Computed values

NaLiSe (F-43m), ε_biax = -1.5% in the (001) plane / DFT-PBE / wavenumber of the lowest-lying optical phonon at the Brillouin zone centre (negative if imaginary): 193.3 cm⁻¹ / mean electronic dielectric constant ε_∞: 4.069
TiAl (P-6m2), ε_biax = +1% in the (0001) plane / DFT-PBE / wavenumber of the lowest-lying optical phonon at the Brillouin zone centre (negative if imaginary): 180.3 cm⁻¹
In4B4As3Sb5 (Pmm2) / PET-OMat-S (machine-learned potential) / wavenumber of the lowest-lying optical phonon at the Brillouin zone centre (negative if imaginary): 21.21 cm⁻¹
Nb2Se5 (Cmmm) / DFT-PBE / wavenumber of the lowest-lying optical phonon at the Brillouin zone centre (negative if imaginary): -64.15 cm⁻¹
YScAl2O6 (P-3m1) / DFT (r2SCAN) / wavenumber of the lowest-lying optical phonon at the Brillouin zone centre (negative if imaginary): 127.2 cm⁻¹
AlNbO4 (Cmmm) / DFT-PBE / wavenumber of the lowest-lying optical phonon at the Brillouin zone centre (negative if imaginary): -85.51 cm⁻¹
InGaPSb (Pmm2), ε_biax = -2.4% in the (100) plane / SevenNet-l3i5+D3(BJ) (machine-learned potential) / wavenumber of the lowest-lying optical phonon at the Brillouin zone centre (negative if imaginary): 69.70 cm⁻¹
GeF2 (Fm-3m) / DFT (LDA) / wavenumber of the lowest-lying optical phonon at the Brillouin zone centre (negative if imaginary): -98.34 cm⁻¹ / mean electronic dielectric constant ε_∞: 3.900 / static refractive index n(0) averaged over directions: 1.975 / refractive index difference n_e − n_o: 0.000